First-principles data

ωB97X-D3(BJ) predicts that gaseous Mo(NtBu)2(NMe2) (name: bis(tert-butylimido)(dimethylamido)molybdenum) has a minimum Mo–N distance between central atom and ligand of 1.735 Å, a largest Mo–N separation between centre and ligand of 1.952 Å, a minimum N-Mo-N angle of 116 deg and a largest N–Mo–N bond angle of 117 deg.
ωB97X-D3(BJ) gives gaseous Mo(NtBu)(NMe2) (name: (tert-butylimido)(dimethylamido)molybdenum) a minimum Mo–N distance between central atom and ligand of 1.729 Å, a largest Mo–N separation between centre and ligand of 1.971 Å and an angle between two Mo–N bonds of 140 deg.
PBE0-D3(BJ) predicts that gaseous Mo(NEtMe)6 has a minimum Mo-N distance from the central atom to a ligand of 2.028 Å, a largest Mo-N separation between central Mo and a ligand N of 2.039 Å, an IAO net atomic charge on the central molybdenum atom of 1.50 e and a QTAIM atomic charge q(Mo) at the central atom of 2.44 e.
PBE0-D3(BJ) gives gaseous [Mo(NMe2)5]2 (remark: a ground state's spin is unsure) a minimum Mo-N distance from the central atom to a ligand of 1.959 Å, a largest Mo-N separation between central Mo and a ligand N of 2.019 Å, an IAO net atomic charge on the central molybdenum atom of 1.42 e, a QTAIM atomic charge q(Mo) at the central atom of 2.24 e and an interatomic distance between the two central atoms of 6.316 Å.
ωB97X-D3(BJ) predicts that gaseous Mo(Me-amd)2⁺ (quartet, cation of: bis(N,N'-dimethylacetamidinato)molybdenum) has a minimum Mo–N distance between central atom and ligand of 1.997 Å, a largest Mo–N separation between centre and ligand of 2.151 Å, a minimum N-Mo-N angle of 64 deg and a largest N–Mo–N bond angle of 171 deg.
ωB97X-D3(BJ) gives gaseous Mo(NtBu)2(NMe2)⁻ (singlet, anion of: bis(tert-butylimido)(dimethylamido)molybdenum) a minimum Mo–N distance between central atom and ligand of 1.759 Å, a largest Mo–N separation between centre and ligand of 1.990 Å, a minimum N-Mo-N angle of 119 deg and a largest N–Mo–N bond angle of 121 deg.